zinc-blende SiGe in F$\bar{4}$3m, vanadium interstitial, an ordered alloy, charge +2, spin 3/2, about Td symmetry, nucleus: V with 4 Si at 2.51 Å and 6 Ge at 2.81 to 2.82 Å, part of the defect and with the most spin | PBEsol on HSE06 geometries | net spin on the atom (in its Voronoi cell): 1.886 electrons